Calculated properties

| crystal | space group | system | theory | remark | result |
|---|---|---|---|---|---|
| GaP (gallium(III) phosphide) | F-43m | recoiling P atom, E_PKA = 17.2 eV, one run, T = 0 K, 144 atoms, CN = 4 (Ga), initial velocity along [0.17 -1 0.01], 48° off the PKA→bonded neighbor vector, impact parameter b = 1.6 Å to Ga 4.2 Å ahead | HSE06 on r2SCAN geometries | not checked against measurements | trajectory's peak potential energy above that of the defect-free crystal 13.16 eV |
| GaN | P63mc | recoiling N atom, wurtzite structure, bonded to 4 Ga, 192-atom cell at 0 K, kicked along [0.19 0.81 -1 0.17], 14° from pointing at a bonded neighbour, on a line that passes 0.5 Å from the Ga atom 1.9 Å ahead, one trajectory after a recoil of 20.6 eV | r2SCAN molecular dynamics | - | PE at 2.67 fs, referenced to the perfect lattice 3.15 eV; PE at 4.02 fs, referenced to the perfect lattice 8.56 eV; PE at 5.44 fs, referenced to the perfect lattice 14.93 eV; PE at 8.08 fs, referenced to the perfect lattice 10.57 eV; PE at 11.95 fs, referenced to the perfect lattice 2.84 eV; PE at 17.55 fs, referenced to the perfect lattice 6.94 eV |
| AlSb (aluminum antimonide) | F-43m | recoiling Al atom, 15.7 eV PKA bonded to 4 Sb, 144-atom supercell, 0 K, recoil along [1 1 0.17], 28° from the direction to a bonded neighbor, impact parameter 0.5 Å relative to the Al atom 4.3 Å ahead, single trajectory | r2SCAN molecular dynamics | - | PE at 404.86 fs, referenced to the perfect lattice 9.40 eV; PE at 609.39 fs, referenced to the perfect lattice 9.69 eV; PE at 914.48 fs, referenced to the perfect lattice 7.45 eV; PE at 1365.79 fs, referenced to the perfect lattice 6.93 eV |
| Si2N2O (disilicon dinitride oxide) | - | recoiling O atom, single 15.7 eV recoil event, 200-atom sinoite supercell with a > b > c at 0 K, struck atom 2-fold coordinated by Si, momentum along [-0.15 1 0.99], at 64° to the direction of a bonded atom, initial line of flight passing 0.7 Å from the O atom 3.3 Å ahead | PBEsol on r2SCAN geometries | not checked against measurements | trajectory's peak potential energy above that of the defect-free crystal 12.09 eV |
| SiO2 (silicon dioxide) | - | recoiling Si atom, low-quartz structure, struck atom bound to 4 O, 0 K box of 180 atoms, launched with 46.9 eV of kinetic energy ca. 3° off the [0001] direction and 42° off a direct hit on a bonded atom, O lying 4.3 Å ahead at a lateral offset of 0.9 Å, one simulation | RPBE on r2SCAN geometries | not checked against measurements | trajectory's peak potential energy above that of the defect-free crystal 32.52 eV |
| BN | F-43m | recoiling B atom, bonded to 4 N, 184-atom cell at 0 K, kicked along [0.34 0.92 -1], 49° from pointing at a bonded neighbour, on a line that passes 0.6 Å from the B atom 2.5 Å ahead, one trajectory after a recoil of 74 eV | HSE06 on r2SCAN geometries | not checked against measurements | trajectory's peak potential energy above that of the defect-free crystal 56.44 eV |